First-principles data

According to r2SCAN+rVV10, a single In adatom at a close-packed step of Al(100) has a relative energy of the lower-edge step site (terrace = 0) of -0.215 eV.